DFT results

SiH2Cl adsorbed on a Ni/Si-terminated NiSi(111) slab already carrying 1.9 Me-amd per nm² (1.54 nm² cell, Me-amd: N,N'-dimethylacetamidinate) was studied in optB88-vdW//rev-vdW-DF2 (remark: the same calculation in rev-vdW-DF2 missed its lab check on clean surfaces; the layer rearranges into a higher form than its reference, and a lower one may exist; the search may have missed a lower arrangement of the layer), where its formation energy (against SiH4(g), HCl(g) and H2(g)) equals -1.85 eV.
N on O's site next to Sr on Zr's site in monoclinic ZrO2 (space group P21/c) (in its lowest form at each charge) was studied in r2SCAN (remark: not checked against measurements), where its relaxation volume (charge +2, Fermi level at the valence band top) equals 16.6 Å³ and its relaxation volume (charge +2, Fermi level at the conduction band bottom) equals 16.8 Å³.
The Se_As-O_As associate in gallium arsenide (GaAs) (charge +1, spin 1/2, about Cs symmetry, nucleus: O with 3 Ga at 2.01 to 2.02 Å, part of the defect, 2.98 Å from the atom with the most spin) was studied in HSE06 (remark: this charge is never the stable one), where its net p spin on the atom (in its PAW sphere) equals 0.035 electrons.
Vacancy-mediated calcium diffusion in titanium silicide (TiSi) (space group Pnma) (substituting for Si, with an Si vacancy partner, cell setting b < c < a) was studied in r2SCAN (remark: this method missed its lab check), where its activation energy of diffusion at a fixed vacancy concentration equals 1.11 eV.
Within HSE06, an N vacancy with added 2 F near the interface of pseudomorphic Al0.25Ga0.75N on GaN(0001) (in the GaN, 1.6 Å away from interface 1 with Al0.25Ga0.75N, gallium face (0001)) (remark: one site in one model; shallow levels aren't counted) is found to have a stable charge across the gap of GaN of 1 e.
The reaction Si-C + H2S → Si-SH + H-C of one molecule with one Si-C bond in amorphous SiOCN with 11% H (modelled as Si40O40N18C10H14) (at one 1.88 Å bond picked as typical, with the attacked Si bonded to 2 O, 1 N and 1 C, and the leaving C to 4 Si at angles of 105°, 111° and 122° to the bond) was studied in PBE0-D3(BJ) on r²SCAN+rVV10 geometries (remark: the same calculation in r2SCAN+rVV10 missed its lab check on reaction energies; the glass is a bond-switching model), where its reaction energy (from the free gas and the empty glass, negative if favourable) equals 0.56 eV.
Vacancy-mediated nickel diffusion in zirconium silicide (ZrSi2) (space group Cmcm) (Si-site substitution with a V_Si partner, c < a < b setting, rich conditions bounded by elemental references or zero vacancy formation energy, other phases neglected) was studied in RPBE on r²SCAN geometries (remark: the same calculation in r2SCAN missed its lab check; diffusion in real samples may be far faster), where its activation energy of diffusion with equilibrium vacancies (Zr-rich) equals 1.23 eV and its activation energy of diffusion with equilibrium vacancies (Si-rich) equals 2.06 eV.
the H-decorated V_O near the interface between the (001) face of monoclinic HfO2 and amorphous SiO2 (1.5 Å from interface 1, on the monoclinic HfO2 side) was studied in r2SCAN (remark: one site in one model; the defect moves or rebonds away from this site; its rebonding leaves an atom further out short of a bond; not checked against measurements), where its binding energy (positive if bound) relative to a free H atom (charge 0 before and after) equals 2.13 eV.
Within PBEsol on HSE06 geometries, the V_O-Si_La associate in hexagonal La2O3 (charge +2, spin 1/2, on the O site with 6 La at a mean 2.73 Å, about Cs symmetry, nucleus: O with 4 La at 2.35 to 2.45 Å, 2.35 Å from the atom with the most spin) is found to have an isotropic ¹⁷O hyperfine coupling a of -6.73 MHz, an axial ¹⁷O hyperfine coupling b (A∥ = a + 2b) of -0.80 MHz, a quadrupole coupling eQVzz/h of ¹⁷O of -0.76 MHz and a net spin on the atom (in its Voronoi cell) of 0.008 electrons.
Within r²SCAN+rVV10, a surface O atom (bonded to H and Si, and to Mn of the adsorbate; level with the adsorbate-free surface's top heavy atom) beside the adsorbed product of the step O-Mn(EtCp)* + HCOOH → O-Mn(O2CH)* + EtCpH (earlier: Mn(EtCp)2 binds at O-H and loses EtCp as EtCpH) on OH-terminated α-cristobalite SiO2(101) bearing 4.9 single Si–OH groups per square nanometer (areal coverage of 0.61 per square nanometer) (remark: the product may have lower forms) is found to have a bond length O-H of 0.97 Å, a bond length O-Si of 1.65 Å and a bond length O-Mn (to the adsorbate) of 2.40 Å.
A hydroxyl's H at interstitial H (charge -1; with two electrons trapped on metals) in amorphous InZnO_x (In/Zn = 1/2) was studied in r2SCAN (remark: such values missed their lab check, which had only other elements; a learned potential made the glass; most sites may ionize in a larger cell; most sites include a lasting rearrangement of the glass; most sites are probably less stable than at charge +1), where its size of the quadrupole coupling C_Q of ²H (mean over 29 sites) equals 0.247 MHz, its size of the quadrupole coupling C_Q of ²H (lowest of 29 sites) equals 0.140 MHz, its size of the quadrupole coupling C_Q of ²H (highest of 29 sites) equals 0.319 MHz, its scatter (1σ) of the size of the quadrupole coupling C_Q of ²H (over 29 sites) equals 0.047 MHz, its size of the quadrupole coupling C_Q of ²H (mean over the 5 sites where its O is bonded to 2 In and 1 Zn) equals 0.207 MHz and its size of the quadrupole coupling C_Q of ²H (mean over the 4 sites where its O is bonded to 1 In and 1 Zn) equals 0.261 MHz.
Within r²SCAN+rVV10, a surface Rh atom (bonded to 9 Rh, and to C and Hf of the adsorbate; 0.3 Å above the adsorbate-free surface's top heavy atom) beside intact adsorbed HfCp(NMe2)3 on bare Rh(111) slab (areal coverage of 1.01 per square nanometer) (remark: partly dissociated, with a bond stretched by over 18%) is found to have a shortest bond length Rh-Rh of 2.65 Å, a longest bond length Rh-Rh of 2.83 Å, a bond length Rh-C (to the adsorbate) of 2.18 Å and a bond length Rh-Hf (to the adsorbate) of 2.62 Å.
The point defect Y_Hf in o-HfO2 (space group Pca21) (charge 0, spin 1/2, about C1 symmetry, nucleus: Hf with 7 O at 2.03 to 2.25 Å, 2.25 Å from the atom with the most spin) was studied in DD-PBE0 on HSE06 geometries (remark: a lower, rearranged state exists; the defect's images may have set the spin's place; the electron may be partly the host's own), where its net spin on the atom (in its Voronoi cell) equals -0.004 electrons.
Within r2SCAN, a Ga atom (bonded to 4 O; to 5 O without the defect; 2.38 Å from the defect) at an O vacancy holding two H (charge 0; as two H on metals; the missing O was bonded to 3 In and 1 Ga; nearest metals In at 1.9 Å, In at 2.1 Å, Ga at 2.4 Å, In at 2.5 Å and In at 3.9 Å) in amorphous InGaO_x (In/Ga = 1/1) (remark: such values missed their lab check; a learned potential made the glass) is found to have a quadrupole coupling C_Q of ⁷¹Ga of 26.9 MHz and a field-gradient asymmetry η of 0.63.
a shorted MIM capacitor with a wurtzite Ga0.67Sc0.33N(0001) dielectric and Ir(111) electrodes (sharp-interface monodomain model, 8 cation planes, ordered supercell with zigzag minority-cation chains, Ir (fcc, Fm-3m) strained to the film's in-plane cell) was studied in RPBE on r²SCAN+rVV10 geometries (remark: the same calculation in HSE06 missed its lab check), where its electron barrier (interface that the polarization points away from) equals 1.59 eV, its electron barrier (interface that the polarization points toward) equals 2.06 eV, its hole barrier (interface that the polarization points away from) equals 1.60 eV and its hole barrier (interface that the polarization points toward) equals 1.13 eV.
a 4-layer stack of GaS in AbbA BaaB AccA CaaC stacking (sites lettered from the bottom, anions in capitals) was studied in HSE06 on r²SCAN+rVV10 geometries (remark: not checked against measurements), where its mean electrostatic potential at layer 2's atoms minus layer 1's (from the bottom) equals 6.9 mV, its mean electrostatic potential at layer 3's atoms minus layer 2's (from the bottom) equals -7.1 mV and its mean electrostatic potential at layer 4's atoms minus layer 3's (from the bottom) equals -6.8 mV.
Within optB86b-vdW on r²SCAN geometries, Pt migration by the vacancy mechanism in RhAl (space group Pm-3m) (on Rh's site, paired with a vacancy of Rh, rich limits set by the pure elements or spontaneous vacancies, ignoring other compounds) (remark: the same calculation in r2SCAN missed its lab check; an upper bound; diffusion in real samples may be far faster) is found to have an activation energy of diffusion with equilibrium vacancies (Rh-rich) of 4.90 eV and an activation energy of diffusion with equilibrium vacancies (Al-rich) of 3.17 eV.
CdTe (space group F-43m) (in tension along [210], other stresses relaxed) was studied in r2SCAN, where its distance between the Cd-Te neighbours that the load stretches most (at 27.5% tensile strain) equals 3.094 Å.
Within r²SCAN+rVV10, an S atom (in a molecule with no bond to the surface; bonded to H and C; accepting an H bond from O, donating an H bond to O) of intact adsorbed PhSH on hydroxylated α-Al2O3(0001) surface with 15.3 bridging OH groups per nm² (areal coverage of 0.73 per square nanometer) is found to have a bond length S-H of 1.35 Å, a bond length S-C of 1.77 Å, a hydrogen-bond length from H to its acceptor (accepted from O) of 2.46 Å, a hydrogen-bond length from H to its acceptor (donated to O) of 2.16 Å and a height above the adsorbate-free surface's top heavy atom of 3.0 Å.
one F atom on free-standing monolayer h-BN with a vacancy cluster of one N and its three nearest neighbours was studied in transition-state theory on RPBE-D3(0) on r²SCAN+rVV10 geometries (remark: not checked against measurements; bonds of the sheet break open; a lower site may be missing; only between two bound sites, not for getting free; leaving the opening costs more; rough, by a factor of ten or more; no tunnelling), where its log10 of the rate of crossing the barrier through the sheet in s⁻¹ (from where it lands, 25 °C) equals -0.9 and its log10 of the rate of crossing the barrier through the sheet in s⁻¹ (from where it lands, 400 °C) equals 6.7.
Within ωB97M-V/SMD//B3LYP-D4, the aqueous oxidation of the Si-Si bond of SiH(OH)-SiH2 in the ring SiH(OH)(SiH2)3 (a cluster model of amorphous silicon) by H2O2 (reactants plus 3 explicit H2O, etchant conc. 1 M, multistep oxidative route) (remark: this method missed its lab check) is found to have a Gibbs energy of the reactant complex relative to the separated reactants (25 °C) of 25.4 kJ/mol, a Gibbs energy of the intermediate relative to the separated reactants (adduct, 25 °C) of 62.6 kJ/mol, a Gibbs energy of the second transition state relative to the separated reactants (Si-O forms, Si-Si breaks, O-O breaks and 4 H transfers, 25 °C) of 79.8 kJ/mol and a Gibbs energy of the product complex relative to the separated reactants (25 °C) of -536.3 kJ/mol.
Within r2SCAN, InGaZnO4 (R3m) with La on 11.1% of the Ga sites (1.4×10²¹ cm⁻³) (crystal with Ga and Zn in separate layers, periodic array of neutral dopants, at the undoped r2SCAN lattice, no spin-orbit coupling) (remark: not checked against measurements) is found to have a number of free carriers per dopant in the host's bands of 0.00.
Within transition-state theory on RPBE//r²SCAN+rVV10, the ligand transfer F* + HCOOH → HCOO* + HF, which hands HCOO to a top Zn atom (originally bonded to 5 F) on ZnF2(110) (1.65 nm² cell) (remark: r2SCAN+rVV10 missed its lab check on barriers) is found to have a log10 of the rate constant of crossing the barrier in s⁻¹ (from the adsorbed state, 150 °C) of -0.9, a log10 of the rate constant of crossing the barrier in s⁻¹ (from the adsorbed state, 250 °C) of 1.6 and a log10 of the rate constant of crossing the barrier in s⁻¹ (from the adsorbed state, 350 °C) of 3.2.
Within r²SCAN ΔSCF, an O atom (of a hydroxyl; neighbours Zn at 2.04 Å (which has 4 O), Zn at 2.22 Å (5 O), In at 2.52 Å (6 O); H at 0.970 Å; 0.97 Å from the defect) at interstitial H (charge +1; as a hydroxyl; nearest metals Zn at 2.4 Å, Ga at 2.6 Å, Zn at 2.6 Å, Zn at 2.7 Å and In at 2.8 Å) in amorphous mixed oxide of indium, gallium and zinc in the atomic proportions 5:1:6 (remark: a learned potential made the glass; without the cell's charged background, about 0.2 eV higher per unit of positive charge) is found to have a core-level O 1s binding-energy shift (relative to its element's mean in the defect-free film) of 1.53 eV.